First-principles data

compound & symmetry & system & method & remark & work function φ [eV] \\
\hline
Pd$_{8}$InSn$_{2}$ & Immm & (001) face, thickness t = 12.1 Å & r²SCAN & - & 4.72 \\
UBiTe & P4/nmm & (100) face, thickness t = 6.5 Å & HSE06 & - & 4.30 \\
Y2IrSi2 & C2/m & (010) surface, 8.3 Å film & vdW-DF-cx & - & 3.40 \\
Sc$_{3}$RuRh$_{2}$Ga$_{3}$ & P$\bar{6}$2m & (10$\bar{1}$0) face, thickness t = 6.3 Å & r²SCAN & - & 3.77 \\
Y$_{2}$IrSi & Amm2 & (010) face, thickness t = 10.3 Å & HSE12 & - & 3.63 \\
Sn$_{2}$HgBi$_{2}$ & P4/mbm & (100) face, thickness t = 12.9 Å & MS0 & doubtful & 4.06 \\
ruthenium monoboride & - & thin film exposing the (11$\bar{2}$0) face, approximately 7 Å thick, with Fe on the outermost Ru sites & HSE06 & - & 3.75 \\
Hf$_{2}$Ta$_{2}$S$_{3}$Se$_{5}$ & Pm & free-standing 2D crystal, 1-layer slab & rev-vdW-DF2 & doubtful & 5.31 \\
Sc$_{3}$IrRh$_{2}$Sn$_{3}$ & P$\bar{6}$2m & (10$\bar{1}$0) face, thickness t = 12.8 Å & r²SCAN & - & 4.06 \\
RuAgO$_{4}$ & P$\bar{1}$ & (010) face, thickness t = 4.8 Å & PBEsol & - & 5.49 \\
CaCo$_{2}$As$_{2}$ & I4/mmm & (101) face, thickness t = 11.0 Å & vdW-DF-cx & - & 4.65 \\
Ta3V2Mo3 & Immm & (010) surface, 4.5 Å film & r²SCAN & - & 4.57 \\
YScZnIn & F$\bar{4}$3m & (110) face, thickness t = 7.5 Å & MS1 & - & 3.77 \\
Rh$_{8}$Cu & I4/mmm & (110) face, thickness t = 22.6 Å & r2SCAN+SOC & - & 5.12 \\
CaIrGa$_{4}$ & Pmma & (001) face, thickness t = 6.9 Å & HISS & - & 3.51 \\
CoNi$_{2}$Cu & I4/mmm & (100) face, thickness t = 5.2 Å & mTASK & - & 4.27 \\
MgHf$_{2}$C & R3m & (11$\bar{2}$0) face, thickness t = 9.8 Å & PBEsol & - & 3.34 \\
Sc5CoGa4 & P4/mmm & (110) surface, 4.5 Å film & HSE06 & - & 3.47 \\
FeCo3Ni8 & P-31m & (10-10) surface, 11.0 Å film & GAM & - & 4.32 \\
Mo2PtC & P-3m1 & (10-10) surface, 5.0 Å film & PBEsol & - & 4.37 \\
IrPdSi$_{2}$ & Pmc2$_{1}$ & (110) face, thickness t = 9.0 Å & HSE06 & - & 4.50 \\
Ti$_{2}$RuCoSi$_{2}$ & Pmn2$_{1}$ & (100) face, thickness t = 5.7 Å & HSE06 & - & 4.58 \\
CoCu$_{4}$Al$_{5}$ & C2/m & (100) face, thickness t = 15.0 Å & HSE06 & - & 4.09 \\
YCuMnTe3 & Cmcm & sheet, 1 layer & r2SCAN+rVV10 & - & 4.56 \\
TaCo$_{2}$Ni & I$\bar{4}$m2 & (100) face, thickness t = 7.2 Å & PBEsol & - & 4.55 \\
Sc4Ir2Si & R-3m & (0001) surface, 14.6 Å film & HSE06 & - & 2.63 \\
Pd3Au4 & Immm & (010) surface, 3.9 Å film & HSE06 & - & 5.05 \\
BaIrNiCu & R3m & (11$\bar{2}$0) face, thickness t = 8.4 Å & rMS-RPBEl & - & 3.24 \\
CoNiZnGe & F-43m & (110) surface, 4.0 Å film & r²SCAN & - & 4.53 \\
CaMgGa3 & I-4m2 & (100) surface, 4.2 Å film & r²SCAN & - & 3.33 \\
TiVRuSn & F$\bar{4}$3m & (110) face, thickness t = 4.4 Å & HSE06 & - & 4.32 \\
HfTiCu & P4/mmm & (101) face, thickness t = 11.7 Å & HSE06 & - & 3.18 \\